According to r²SCAN with a full core hole, an O atom (neighbours Zn at 1.94 Å (which has 5 O), Zn at 1.94 Å (4 O), In at 2.15 Å (6 O), In at 2.28 Å (5 O)) in amorphous 2:1:3 indium-gallium-zinc oxide (quenched, defect-free, sample ID 4, 1 eV broadening applied, energy calibrant: measured ZnO peak) (remark: such values missed their lab check; a learned potential made the glass) has an O K-edge XANES onset energy at σ = 0.25 Mb of 531.87 eV, an O K-edge absorption centroid position in the 528–548 eV window of 538.57 eV, an oxygen K-edge absorption peak energy (1st of 2 peaks) of 533.3 eV and an O K-edge absorption peak energy (2nd of 2 peaks) of 537.4 eV.
At the r²SCAN+rVV10 level, BaZrO3 (perovskite, 8 f.u.) with 1 Zn-for-Zr and 2 Nb-for-Zr substitutions (most stable configuration found, fully relaxed, P4/m symmetry, pseudocubic a ≤ b ≤ c) (remark: this method missed its lab check; its symmetry isn't settled) shows a soft-mode frequency (E ∥ a) of 109 cm⁻¹, a soft TO mode frequency for E ∥ b of 77 cm⁻¹, a soft phonon frequency for polarization along c of 77 cm⁻¹, a relative contribution of the soft mode to the lattice dielectric constant along a of 0.42, a relative contribution of the soft mode to the lattice dielectric constant along b of 0.23 and a soft-mode share of the c-axis lattice permittivity of 0.23.
At the rev-vdW-DF2 on r²SCAN+rVV10 geometries level, one triplet O2 molecule in La2Si2O7 with an amorphous structure (guest in the most stable position of one cell, its centre 2.32 Å from the nearest atom of the empty glass, nearest guest–host pair O–O at 2.76 Å) (remark: not checked against measurements; a learned potential made the glass; bonds of the glass change; the search can miss sites where the gas takes an electron or reacts) shows a binding energy of the dissolved species in the host (free gas as zero, negative if bound) of 0.15 eV.
At the r²SCAN level, an In atom (bonded to 5 O; 3.91 Å from the defect) at an O vacancy (charge 0; the missing O was bonded to 3 In and 1 Zn; nearest metals In at 1.9 Å, In at 2.2 Å, Zn at 2.5 Å, In at 2.6 Å and Ga at 3.2 Å) in amorphous 4:1:1 indium-gallium-zinc oxide (remark: not checked against measurements; a learned potential made the glass; with the core hole its sign may differ) shows an In 1s XPS binding energy shift (initial-state approximation) referenced to the mean of all In sites in the defect-free film of -0.12 eV and a defect-induced initial-state shift in the In 1s binding energy of the same atom of -0.20 eV.
At the PBEsol on HSE06 geometries level, interstitial O (charge +2; spin moment 2 μB; 0.6 Å into the amorphous Al2O3 from the interface; nearest its centre are O at 0.0 Å, O at 1.2 Å and O at 2.2 Å) in a stack of orthorhombic Hf0.5Zr0.5O2(100) on amorphous Al2O3 (remark: atoms' shifts narrowly missed their lab check; one small model of the interface; the alloy is an ordered stand-in; a lower structure may be missing) shows a defect-induced Al 2p core-level binding-energy shift without final-state effects, for an individual atom 3.2 Å from the defect centre of 0.50 eV, a defect-induced O 1s core-level binding-energy shift without final-state effects, for an individual atom 3.2 Å from the defect centre of 0.50 eV and a mean initial-state O 1s core-level shift (CLS) in binding energy due to the defect for 2 atoms at 3.3 Å from its centre of 0.31 eV.
At the DD-PBE0 on HSE06 geometries level, Y on Si's site in zinc-blende SiGe [F-43m] (an ordered alloy, charge 0, spin 1/2, about Cs symmetry, nucleus: Si with 4 Ge at 2.39 to 2.42 Å and 1 Y at 3.33 Å, 2.39 Å from the atom with the most spin) (remark: sensitive to the k-mesh; the isotropic part lacks core polarization) shows a ²⁹Si isotropic hyperfine coupling constant of -16.0 MHz and a b(²⁹Si) (A∥ = a + 2b) of -1.91 MHz.
At the ωB97M-V//r²SCAN+rVV10 level, the etch step (*Ge)3GeBr + H2O(g) → (*Ge)3Ge(OH) + HBr(g) (H2O replacing Br) on Br-terminated Ge(111) with one Br per top-layer Ge atom (in-plane supercell area: 1.25 nm2) (remark: r2SCAN+rVV10 missed its lab check on barriers) shows a ΔE‡ relative to the adsorbed state of 1.39 eV, an energy of the TS referenced to the separated reactants of 1.25 eV, a reverse barrier from the adsorbed products of 0.81 eV and an overall barrier including desorption (largest rise from any state to a later one) of 1.39 eV.
According to r²SCAN+rVV10//rev-vdW-DF2, the reaction H2O* → OH* + H* on Si-terminated PtSi(011) (axes b < a < c) precovered with 15.8 Si per nm² (1.58 nm² cell) (remark: not checked against measurements; the surface itself rearranges; the layer rearranges into a lower form than its reference; an adsorbed state may be short-lived; the search may have missed a lower arrangement of the layer) has a ΔE of reaction with adsorbates at infinite separation of -1.70 eV.